zirconium manganese silicide (ZrMnSi$_{2}$) (#71)
functional: DFT-PBEsol
magnetization M: 0.00 μB/atom

scandium indium oxide (Sc$_{6}$In$_{2}$O) (#225)
functional: DFT-r2SCAN
magnetization M: 0.42 μB/atom

Ca$_{2}$AsTe (#12)
functional: DFT-r2SCAN
magnetization M: 0.00 μB/atom

scandium nitride (Sc$_{3}$N$_{2}$) (#166)
functional: DFT-r2SCAN
magnetization M: 0.00 μB/atom

platinum telluride (PtTe$_{5}$) (#10)
functional: r²SCAN+rVV10
magnetization M: 0.00 μB/atom

K2AgP (Cmcm)
functional: DFT-r2SCAN
magnetization M: 0.00 μB/atom

Rh4Zn3As (Im-3m)
functional: DFT-r2SCAN
magnetization M: 0.00 μB/atom

zirconium telluride (Zr$_{2}$Te$_{3}$) (#148)
functional: DFT-r2SCAN
magnetization M: 0.00 μB/atom

yttrium aluminum sulfide (Y$_{5}$AlS$_{4}$) (#87)
functional: DFT-r2SCAN
magnetization M: 0.00 μB/atom

scandium gold silicide (ScAuSi) (#187)
functional: DFT-r2SCAN
magnetization M: 0.00 μB/atom

ZnRe2O8 (P-3m1)
functional: vdW-DF3-opt2
magnetization M: 0.00 μB/atom

thallium rhenium sulfide (Tl$_{2}$Re$_{3}$S$_{6}$) (#15)
functional: r²SCAN+rVV10
magnetization M: 0.00 μB/atom

BaLa$_{8}$Ir$_{5}$ intermetallic (#12)
functional: DFT-r2SCAN
remark: the magnetic order is undecided
magnetization M: 0.03 μB/atom

sinoite (disilicon dinitride oxide)
functional: DFT-HSE06
magnetization M: 0.00 μB/atom

BaIrIn$_{4}$ intermetallic (#51)
functional: DFT-r2SCAN
magnetization M: 0.00 μB/atom

yttrium indium sulfide (Y$_{2}$InS) (#194)
functional: DFT-r2SCAN
magnetization M: 0.00 μB/atom

MgB$_{9}$N (#166)
functional: DFT-r2SCAN
magnetization M: 0.00 μB/atom

ordered Ta$_{0.5}$Nb$_{0.5}$O$_{2}$ (#4)
functional: DFT-HSE06
magnetization M: 0.00 μB/atom

ordered Mg$_{0.25}$Cd$_{0.75}$Se (#121)
functional: r²SCAN+rVV10
magnetization M: 0.00 μB/atom

LaCrSe3 (Pnma)
functional: r²SCAN+rVV10
magnetization M: 0.00 μB/atom

ordered Cd$_{0.5}$Zn$_{0.5}$S (#115)
functional: DFT-r2SCAN
magnetization M: 0.00 μB/atom

magnesium vanadium oxide (MgV$_{4}$O$_{10}$) (#2)
functional: r²SCAN+U
magnetization M: 0.00 μB/atom

lanthanum bismuth oxide (La$_{2}$Bi$_{2}$O$_{7}$) (#227)
functional: DFT-r2SCAN
remark: the magnetic order is undecided
magnetization M: 0.04 μB/atom

AgIn$_{3}$P$_{2}$Te$_{2}$ (#115)
functional: r²SCAN+rVV10
magnetization M: 0.00 μB/atom